DFT results

compound & symmetry & system & theory & remark & result & expt. \\
\hline
HfAgGe & P$\bar{6}$m2 & - & HSE06 hybrid DFT & doubtful & mean Fermi speed 4.380 10⁵ m/s & - \\
La$_2$IrAg & R3m & - & r²SCAN+rVV10 & - & cell volume per atom 28.5 Å³ per atom & - \\
Cd$_2$PbS$_2$Te & I$\bar{4}$m2 & - & AK13 & - & calculated energy band gap 2.39 eV & - \\
VCrO2 & R-3m & - & r2SCAN meta-GGA & not the ground state; doubtful: it relaxed to a cell whose proportions differ from the given one's by over 8% & cell volume per atom 11.8 Å³ per atom & - \\
Mo4SiCN2 & Pmm2 & - & PET-OMat-S (machine-learned potential) & - & cell volume per atom 11.5 Å³ per atom & - \\
BaO4Br2 & Ccce & - & vdW-DF-C09 & - & formation energy -1.10 eV atom⁻¹ & - \\
Co$_2$RhNi$_3$Sc$_6$ & Immm & - & r2SCAN meta-GGA & - & density ρ 5.939 g/cm³; average nearest-neighbor distance 2.700 Å; a 4.454 Å; b-axis lattice constant 6.268 Å; lattice parameter c 13.35 Å; mean Sc-site bond distance (CN = 14) 2.903 Å & - \\
V$_5$Al & Cmmm & - & r2SCAN meta-GGA & without LO-TO splitting & highest optical phonon frequency at Γ 394 cm-1 & - \\
TaW$_4$ & R$\bar{3}$m & (11$\bar{2}$0) plane strained biaxially by +1% & r2SCAN meta-GGA & - & out-of-plane strain normal to (11$\bar{2}$0) -0.915 % & - \\
MgRhN & P4/mmm & - & DFT (PBEsol) & - & near-Fermi-level density of states (DOS, window half-width ≈ 0.4 eV) 0.531 states/eV per atom; maximum zone-centre vibrational frequency of the computational cell 797.3 cm-1 & - \\
ScY2P & R-3m & - & N12 & - & near-Fermi-level density of states (DOS, window half-width ≈ 0.2 eV) 1.494 states/eV per atom; mean Fermi speed 1.843 10⁵ m/s & - \\
Ag$_2$HgGeTe$_4$ & I$\bar{4}$2m & (100) plane strained biaxially by +0.5% & rev-vdW-DF2 & - & cell volume per atom 33.8 Å³ per atom & - \\
Sr$_3$SbBr$_3$ & Pm$\bar{3}$m & - & TASK & - & directional harmonic mean hole mass ⟨1/m$_h$*⟩⁻¹ 0.454 mₑ & - \\
GaNbO4 & I-4 & +2% uniaxial strain along [110], other dimensions held & r2SCAN meta-GGA & - & lowest optical phonon frequency at Γ (imaginary shown as negative) 76.58 cm-1; average high-frequency dielectric constant 2.356; polarization-averaged long-wavelength refractive index 1.535; double refraction (n$_e$ − n$_o$) 0.009 & - \\
ZnHgTeSe & Cm & - & mTASK & - & directional harmonic mean hole mass ⟨1/m$_h$*⟩⁻¹ 0.185 mₑ & - \\
α-B & R-3m & -0.75% uniaxial strain along [11-20] & PET-OMAD-S (machine-learned potential) & - & directionally averaged lattice thermal conductivity κ$_L$ at 300 K 120.0 W/m·K; lattice thermal conductivity κ$_⊥$ (normal to c) at 300 K 104.5 W/m·K; lattice contribution to the c-axis thermal conductivity at 300 K 150.9 W/m·K; lattice thermal conductivity (κ$_{xx}$ + κ$_{yy}$ + κ$_{zz}$)/3 at 300 K with one isotope per element 145.2 W/m·K & unstrained B (phase not stated): thermal conductivity = 27.6 W/(m K) (300 K), thermal conductivity = 28.6 W/(m K) (polycrystal, 293 K); unstrained B (β-rhombohedral, R-3m): thermal conductivity = 27.4 W/(m K) (298 K) \\
TiHf$_2$B$_6$ & P6/mmm & - & HSE06 hybrid DFT & - & near-Fermi-level density of states (DOS, window half-width ≈ 0.2 eV) 0.096 states/eV per atom & - \\
In$_2$GaBSbP$_3$ & Pmm2 & - & PBEsol+D3 & doubtful: it includes the strain energy of another functional's geometry & alloy formation enthalpy from the Pmm2 parent compounds In$_2$GaBSb$_4$ and In$_2$GaBP$_4$ 1.810 meV per atom & - \\
CrZrWN3 & P3m1 & - & r2SCAN meta-GGA & - & near-Fermi-level density of states (DOS, window half-width ≈ 0.2 eV) 0.432 states/eV per atom & - \\
ordered CdSe$_{0.5}$Te$_{0.5}$ & R3m & uniaxially strained by +1% along [0001] & PBEsol on HSE06 bands with spin–orbit coupling & - & spherically averaged electron mobility μ$_n$ (300 K) 948.8 cm² V⁻¹ s⁻¹; μ$_n$ (∥ stress, 300 K) 978.3 cm² V⁻¹ s⁻¹; mean transverse electron mobility (⊥ to the loading axis, 300 K) 934.0 cm² V⁻¹ s⁻¹; hole mobility μ$_h$ at 300 K (averaged over directions) 117.2 cm² V⁻¹ s⁻¹; μ$_h$ along the stress axis at 300 K 26.05 cm² V⁻¹ s⁻¹; mean transverse hole mobility μ$_h$ (⊥ loading axis, T = 300 K) 162.8 cm² V⁻¹ s⁻¹ & - \\
Co3Ga2Al & P4/mmm & - & DFT (PBEsol) & - & near-Fermi-level density of states (DOS, window half-width ≈ 0.2 eV) 0.629 states/eV per atom; polycrystalline shear modulus in the Voigt-Reuss-Hill approximation 92.22 GPa; Young's modulus E in the Hill approximation 239.7 GPa; elastic modulus C$_{11}$ 268.1 GPa; elastic modulus C$_{12}$ 167.8 GPa; elastic modulus C$_{13}$ 161.5 GPa & - \\
TiNbSiC & P$\bar{3}$m1 & - & r2SCAN meta-GGA & - & calculated energy band gap 0.00 eV & - \\
CdSnSSe & R-3m & - & DFT (PBEsol) & - & formation energy -0.47 eV atom⁻¹ & - \\
Lu$_2$GaTe & R$\bar{3}$m & - & PET-MAD-S 1.6 (machine-learned potential) & - & B$_0$ 59 GPa & - \\